Computed values

PbSb₂Te₄, two-dimensional structure, parallel-stacked bilayer, Te on top of Te by HSEsol -> calculated Eg^dir 0.991 eV
In₂Al₂P₂BiSb (#6), (1,1) superlattice by MACE-MPA-0 (machine-learned potential) -> ΔHf -0.10 eV atom⁻¹
Mo2TeSSe2 (R3m), 2 + 2 superlattice by optB88-vdW -> ΔHf -0.59 eV atom⁻¹
TiMo₂RuC₂ (#44) by rev-vdW-DF2 -> D(E) averaged from about 0.4 eV below to about 0.4 eV above EF 0.552 states/eV per atom
LaScNb₂O₈ (#8) by PBEsol -> calculated band gap 2.93 eV
AlInB2N4 (P3m1), 1 + 1 superlattice by WC -> electron effective mass m* 0.49 m_0
GaInNAs (P3m1) by rSCAN (remark: doubtful: it includes the strain energy of another functional's geometry) -> ΔHf 0.13 eV atom⁻¹
HfZrTi2N2 (Pm), 1 + 1 superlattice by PBEsol -> D(E) averaged from about 0.4 eV below to about 0.4 eV above EF 0.523 states/eV per atom